{"formula": "SnCsBr₂I", "sg": "Amm2", "case": "-1% uniaxial strain along [001]", "xc": "PBEsol", "ΔE vs. the undeformed cell [meV atom⁻¹]": 0.286, "uniaxial stress σ (positive in tension) [GPa]": -0.219}
{"formula": "W2MoSi6", "sg": "C222", "case": "+2% biaxial strain in the (001) plane, other dimensions held", "xc": "PET-OMat-S (machine-learned potential)", "ΔE vs. the undeformed cell [meV atom⁻¹]": 14.55, "avg. in-plane stress (+ = tension) [GPa]": 8.110}